Compound  System  Theory  Remark  Result
the gas-phase ligand exchange Ir(C2H4)2Cp + AlCl3 → Ir(C2H4)2Cl + AlCpCl2  -  transition-state theory with Eckart tunneling on r2SCAN-D4//ωB97X-D3(BJ)  not checked against measurements; in ωB97M-V at 300 °C it's limited by the products' separation, so only an upper bound; a lower saddle may exist; the pair may be trapped as a complex  base-10 logarithm of the limiting high-pressure rate constant k∞ in cm³ molecule⁻¹ s⁻¹ at 100 °C -29.6; base-10 logarithm of the limiting high-pressure rate constant k∞ in cm³ molecule⁻¹ s⁻¹ at 200 °C -25.0; base-10 logarithm of the limiting high-pressure rate constant k∞ in cm³ molecule⁻¹ s⁻¹ at 300 °C -22.0; base-10 logarithm of the limiting high-pressure rate constant k∞ in cm³ molecule⁻¹ s⁻¹ at 400 °C -19.9
gas-phase dissociation Hf(NMe2)3(OEt)⁺ → Hf(NMe2)3⁺ + OEt  -  ωB97M-V//ωB97X-D3(BJ)  not checked against measurements; a structure keeps a stray imaginary mode  E_diss at 0 K 3.53 eV
HOAc on a clean GaN(10-10) surface  coverage 1.01 per nm², reacted: split into C2H3O2 (on Ga) and H (on N), 1 O-H bond opened  RPBE-D3//r2SCAN+rVV10  not checked against measurements; other products may be lower  reactive adsorption energy E_ads vs. gas-phase adsorbate (more negative = stronger binding) -3.11 eV
gaseous C(OH)  name: hydroxocarbon  binary-encounter-Bethe (BEB) theory on Hartree-Fock orbitals with an ωB97M-V threshold  not checked against measurements  ionization rate constant Kiz for Maxwellian electrons at Te = 2 eV 1.4e-16 m³/s; ionization rate constant Kiz for Maxwellian electrons at Te = 3 eV 8.8e-16 m³/s; ionization rate constant Kiz for Maxwellian electrons at Te = 5 eV 4.8e-15 m³/s; ionization rate constant Kiz for Maxwellian electrons at Te = 10 eV 2.3e-14 m³/s